cadmium neptunium iodide CdNpI₆ (P3̄1m)
functional: r²SCAN+rVV10
n(Cd 4d) per atom summed over filled states: 10
normalized first moment of the occupied Cd 4d projected density of states about the VBM: -8.00 eV
n(Np 6d) per atom summed over filled states: 2.4
n(Np 5f) per atom summed over filled states: 4.0
normalized first moment of the occupied Np 5f projected density of states about the VBM: -0.86 eV
n(I 5p) per atom summed over filled states: 5.2

Fe2Mo3O12 (P-1)
functional: r²SCAN+U
n(Fe 3d) per atom summed over filled states: 5.6
normalized first moment of the occupied Fe 3d projected density of states about the VBM: -5.56 eV
n(Mo 4d) per atom summed over filled states: 3.3
normalized first moment of the occupied Mo 4d projected density of states about the VBM: -3.80 eV
n(O 2p) per atom summed over filled states: 4.8
normalized first moment of the occupied O 2p projected density of states about the VBM: -2.29 eV

KTl2CaCl5 (Cmc21)
functional: r²SCAN+rVV10
n(K 3p) per atom summed over filled states: 6.0
normalized first moment of the occupied K 3p projected density of states about the VBM: -12.08 eV
n(Tl 6s) per atom summed over filled states: 1.9
normalized first moment of the occupied Tl 6s projected density of states about the VBM: -3.17 eV
n(Tl 6p) per atom summed over filled states: 0.7
n(Cl 3p) per atom summed over filled states: 5.6

Pt2CuAu6 (C2/m)
functional: r2SCAN meta-GGA
n(Pt 5d) per atom summed over filled states: 9.2
occupied Pt 5d band centre relative to E_F: -2.62 eV
n(Cu 3d) per atom summed over filled states: 9.8
occupied Cu 3d band centre relative to E_F: -2.26 eV
n(Au 5d) per atom summed over filled states: 9.7
occupied Au 5d band centre relative to E_F: -4.42 eV

Y₂ZnGa₃ intermetallic (Pmm2)
functional: r2SCAN meta-GGA
n(Y 4d) per atom summed over filled states: 2.2
occupied Y 4d band centre relative to E_F: -2.12 eV
n(Zn 3d) per atom summed over filled states: 9.9
occupied Zn 3d band centre relative to E_F: -7.53 eV
n(Ga 4s) per atom summed over filled states: 1.1
occupied Ga 4s band centre relative to E_F: -6.99 eV

strontium manganese oxide Sr₁₂Mn₆O₂₃ (P1̄)
functional: r²SCAN+U
n(Mn 3d) per atom summed over filled states: 4.8
normalized first moment of the occupied Mn 3d projected density of states about the VBM: -3.87 eV
n(O 2p) per atom summed over filled states: 5.2
normalized first moment of the occupied O 2p projected density of states about the VBM: -2.17 eV

rubidium gallium neptunium oxide Rb₂GaNp₃O₁₂ (C2/m)
functional: r²SCAN+U
n(Np 6d) per atom summed over filled states: 1.7
normalized first moment of the occupied Np 6d projected density of states about the VBM: -3.22 eV
n(Np 5f) per atom summed over filled states: 3.5
normalized first moment of the occupied Np 5f projected density of states about the VBM: -1.64 eV
n(O 2p) per atom summed over filled states: 4.5
normalized first moment of the occupied O 2p projected density of states about the VBM: -2.17 eV

La₂Ag₂Sn intermetallic (P4/mbm)
functional: r2SCAN meta-GGA
n(La 5d) per atom summed over filled states: 2.2
occupied La 5d band centre relative to E_F: -1.89 eV
n(La 4f) per atom summed over filled states: 0.2
occupied La 4f band centre relative to E_F: -1.55 eV
n(Ag 4d) per atom summed over filled states: 9.7
occupied Ag 4d band centre relative to E_F: -5.31 eV

rubidium lithium niobium telluride Rb₂LiNbTe₄ (Fddd)
functional: r²SCAN+rVV10
n(Rb 4p) per atom summed over filled states: 6.0
normalized first moment of the occupied Rb 4p projected density of states about the VBM: -11.34 eV
n(Nb 4d) per atom summed over filled states: 4.1
normalized first moment of the occupied Nb 4d projected density of states about the VBM: -2.23 eV
n(Te 5s) per atom summed over filled states: 1.8
normalized first moment of the occupied Te 5s projected density of states about the VBM: -10.25 eV

yttrium platinum iodide Y₆PtI₁₀ (P1̄)
functional: r²SCAN+rVV10
n(Y 4d) per atom summed over filled states: 2.0
normalized first moment of the occupied Y 4d projected density of states about the VBM: -2.96 eV
n(Pt 5d) per atom summed over filled states: 8.6
normalized first moment of the occupied Pt 5d projected density of states about the VBM: -3.84 eV
n(I 5p) per atom summed over filled states: 5.3
normalized first moment of the occupied I 5p projected density of states about the VBM: -4.14 eV

titanium nickel silicide Ti₂Ni₉Si (P4/mmm)
functional: r2SCAN meta-GGA
n(Ti 3d) per atom summed over filled states: 3.0
occupied Ti 3d band centre relative to E_F: -2.99 eV
n(Ni 3d) per atom summed over filled states: 8.9
occupied Ni 3d band centre relative to E_F: -2.31 eV
n(Si 3p) per atom summed over filled states: 3.1
occupied Si 3p band centre relative to E_F: -5.23 eV

Cs₂PtI₂Cl₄ (I4/mmm)
functional: r²SCAN+rVV10
n(Cl 3p) per atom summed over filled states: 5.5
normalized first moment of the occupied Cl 3p projected density of states about the VBM: -2.80 eV